{"formula": "TlOH", "sg": "Pnma", "xc": "HSE06+D3", "net magnetic moment μ [μB/atom]": 0.0}